Computed values

- HfSTe (No. 156): rSCAN (remark: doubtful: it includes the strain energy of another functional's geometry) ΔH$_f$ -1.4 eV per atom
- GePdY(110) surface (No. 216), t$_{film}$ = 4.5 Å: DFT (r2SCAN) (remark: doubtful: it includes the strain energy of another functional's geometry) surface formation energy 1.2 J/m2